Calculated properties

4H-SiC, Ga–vacancy complex (Ga$_{\mathrm{Si}}$–V$_{\mathrm{Si}}$), on the hexagonal site of Si and the hexagonal site of Si, net spin 1 μB at charge 0 and 2 μB at charge -1, in a metastable form at charge -1 by r²SCAN (remark: the same atoms are lower as another defect; may be a broken-symmetry spin state; the spin is unsure; the pair isn't bound at some charges) → mass-weighted atomic displacement between the relaxed 0 and -1 charge states 0.69 amu^½ Å, largest shift in atomic position between the relaxed 0 and -1 charge states 0.12 Å